Al6 Co2 Cu1 Pt3 [Pmm2]
functional: PET-OMat-S (machine-learned potential)
shear modulus (Hill average): 56.46 GPa
Young's modulus (Hill average): 152.1 GPa
highest zone-centre vibration of the computed cell: 353.1 cm⁻¹

Cd1 Pb4 Te5 [I4/m]
functional: PET-OMAD-S (machine-learned potential)
shear modulus (Hill average): 19.57 GPa
Young's modulus (Hill average): 50.81 GPa
elastic constant C11: 90.37 GPa
elastic constant C12: 30.07 GPa
elastic constant C13: 7.32 GPa
elastic constant C33: 107.7 GPa

cubic strontium stannate
functional: PET-OMAD-S+D3(BJ) (machine-learned potential)
shear modulus (Hill average): 95.91 GPa
Young's modulus (Hill average): 239.5 GPa
elastic constant C11: 319.8 GPa
elastic constant C12: 78.44 GPa
elastic constant C44: 82.20 GPa
Poisson's ratio (Hill average): 0.249

Al1 Ga1 N1 P1 [P3m1]
functional: PET-OMAD-S+D3(BJ) (machine-learned potential)
shear modulus (Hill average): 52.02 GPa
Young's modulus (Hill average): 136.4 GPa
elastic constant C11: 187.3 GPa
elastic constant C12: 80.80 GPa
elastic constant C13: 78.44 GPa
elastic constant C33: 238.8 GPa